First-principles data

Calculations on a Ga atom (bonded to 4 O; to 5 O without the defect; 2.51 Å from the defect) at an O vacancy (charge 0; the missing O was bonded to 3 In and 1 Ga; nearest metals In at 1.9 Å, In at 2.0 Å, In at 2.5 Å, Ga at 2.5 Å and Ga at 2.9 Å) in am-InGaZnO4 with DFT (r2SCAN) (remark: not checked against measurements; a learned potential made the glass; with the core hole its sign may differ) yield an initial-state Ga 1s binding energy relative to the average for gallium in the defect-free film of 0.03 eV and an initial-state contribution to the Ga 1s binding energy shift, referenced to the same atom with no defect present of 0.12 eV.